Computed values

Task: estimate the DFT-HSE06 result for C5H12Cl2N4OZn in P-1.
Answer: theoretical band gap 5.77 eV

Q: What does DFT-HSE06 give for CuCoBr4 in I-4?
A: The theoretical band gap is 1.88 eV.

Task: estimate the DFT-HSE06 result for CsV2Cl6 in C2/m.
Answer: theoretical band gap 1.03 eV

Q: What does DFT-HSE06 give for LaBiSe3 in P21/m?
A: The theoretical band gap is 1.47 eV.

Task: estimate the DFT-r2SCAN result for Ba2SrBiO6 in P-31c.
Answer: theoretical band gap 0.00 eV

Task: estimate the DFT-r2SCAN result for Ir2Cu2Zn3 in P-1.
Answer: theoretical band gap 0.00 eV

Task: estimate the DFT-r2SCAN result for Mg8Pt2Au in C2/m.
Answer: theoretical band gap 0.00 eV

Q: What does DFT-r2SCAN give for MgMnRh14 in P4/mmm?
A: The theoretical band gap is 0.00 eV.

Q: What does DFT-r2SCAN give for Cs3RbCd2H8 in P-3m1?
A: The theoretical band gap is 3.98 eV.

Task: estimate the DFT-HSE06 result for C16H20O2S in P-1.
Answer: theoretical band gap 4.82 eV

Q: What does r2SCAN+rVV10 give for YScAsTe in R3m?
A: The theoretical band gap is 0.00 eV.

Q: What does DFT-r2SCAN give for Mg14MnBi in P-6m2?
A: The theoretical band gap is 0.00 eV.

Q: What does DFT-HSE06 give for Sr4SbAsN in Cmcm?
A: The theoretical band gap is 0.00 eV.

Task: estimate the DFT-HSE06 result for C8H10N8O4Zn2 in C2/c.
Answer: theoretical band gap 5.38 eV

Task: estimate the DFT-HSE06 result for Ba3Sr5Cu4Co4O24 in Cm.
Answer: theoretical band gap 0.00 eV

Task: estimate the r2SCAN+rVV10 result for Cu2Sb in C2/m.
Answer: theoretical band gap 0.00 eV
When Cu2Sb (P4/nmm) is measured, the band gap is 0 eV (a metal, no gap).

Task: estimate the DFT-HSE06 result for OsTe2Cl12 in P-1.
Answer: theoretical band gap 1.37 eV

Task: estimate the DFT-r2SCAN result for DyAl in Pbcm (remark: 4f levels left out).
Answer: theoretical band gap 0.00 eV

Q: What does DFT-r2SCAN give for Ba2RhIrIn4 in Amm2?
A: The theoretical band gap is 0.00 eV.

Task: estimate the DFT-r2SCAN result for Ag3Au4In2 in C2/m.
Answer: theoretical band gap 0.00 eV

Task: estimate the DFT-HSE06 result for CsAmSe2 in R-3m.
Answer: theoretical band gap 1.04 eV

Q: What does DFT-r2SCAN give for Cr4GeSe8 in R-3m?
A: The theoretical band gap is 0.00 eV.

Q: What does DFT-r2SCAN give for Y2Ru2Ge in C2/c?
A: The theoretical band gap is 0.00 eV.

Q: What does DFT-HSE06 give for KLYF in P21/c?
A: The theoretical band gap is 9.44 eV.